Computed values

* β-Si3N4(0001) with 6.0 NH2 and 6.0 NH per nm², etch step (*N)2(*NH)Ge(NH2) + HF(g) → (*N)2(*NH)GeF + NH3(g) (HF replacing NH2; Ge in place of the reacting Si atom), 1.50 nm² cell: HSE06-D3(BJ)//r2SCAN+rVV10 (remark: r2SCAN+rVV10 missed its lab check on barriers; a higher saddle may lie on the way; the saddle covers only a later part of the step) intrinsic activation barrier (referenced to the adsorbed reactants) 1.09 eV, saddle-point energy relative to the separated-reactant asymptote 0.35 eV
* SiOCH, modeled as methylated amorphous SiO2 with 2.8 Si-CH3 and 1.4 OH per nm², reaction O-H* + MoOF4 → O-MoF4(OH)*, 1.45 nm² cell: optB88-vdW//r2SCAN+rVV10 (remark: r2SCAN+rVV10 missed its lab check on barriers; a higher saddle may lie on the way; an unconfirmed saddle; one patch of a glass that a learned potential made; the slab may have a lower form) ΔE‡ (from the adsorbed state) 1.42 eV, ΔE‡ relative to the separated reactants 0.54 eV
* hydroxylated monoclinic HfO2(-111), with 2.3 terminal OH and 2.3 bridging OH per nm², reaction O-H* + SiCl4 → O-SiCl3* + HCl (first ligand exchange), 1.31 nm² cell: ωB97M-V//r2SCAN+rVV10 (remark: r2SCAN+rVV10 missed its lab check on barriers; a higher saddle may lie on the way; no saddle was found) activation energy from the start of the reaction path 1.48 eV
* Si(100)-(2×1):OH,H with one OH and one H per dimer and the OH groups aligned along one side of the row, reaction O-H* + GaMe3 → O-GaMe2* + CH4 (first ligand exchange), 1.18 nm² cell: HSE06-D3(BJ)//r2SCAN+rVV10 (remark: r2SCAN+rVV10 missed its lab check on barriers) transition-state energy relative to the adsorbed state 0.90 eV, ΔETS with reactants at infinite separation as reference 0.00 eV, reverse barrier height with respect to the products in their adsorbed state 1.54 eV
* H-covered Si0.5Ge0.5(001) 2×1 surface, epitaxially strained by −2.0% to match Si, reaction H* + H* → H2(g) (recombinative desorption) at neighbouring atoms of two dimers in one row (Si-H and Si-H), 2.36 nm² cell: RPBE//r2SCAN+rVV10 (remark: r2SCAN+rVV10 missed its lab check on barriers; one random arrangement of the alloy) Ea 2.17 eV, reverse barrier height with respect to the products in their adsorbed state 0.00 eV, energetic span of the reaction path, desorption included (largest rise from any state to a later one) 2.17 eV
* pristine Cu(111), reaction acetone → C3H5O* + H* (by C-H scission), 0.88 nm² cell: rev-vdW-DF2//r2SCAN+rVV10 (remark: r2SCAN+rVV10 missed its lab check on barriers) ΔE‡ (from the adsorbed state) 1.00 eV, ΔE‡ relative to the separated reactants 0.59 eV